hcp Ru asymmetric 64° GB (8 -9 1 12)/(3 2 -5 -18) with interstitial O, ML-potential energy ranking 151 of 159 (1 = lowest energy), solute loading 0.8 atoms per nm² | DFT-PBEsol (remark: not checked against measurements) | binding energy relative to the solute's most stable bulk Ru site, negative when bound 0.29 eV